Q: What does PBE give for GeSc2Se2Te2 in Imm2 (-2% biaxial strain parallel to (001)) (remark: doubtful: the gap is so narrow that the bands may be crossed or inverted)?
A: The calculated E_gap is 0.1 eV.

Task: estimate the PET-OMat-S+D3(BJ) (machine-learned potential) result for Al4Sb3P in P-43m (-3% biaxial strain parallel to (001)).
Answer: frequency of the lowest Γ-point optical mode (negative values denote imaginary frequencies) 57.35 cm⁻¹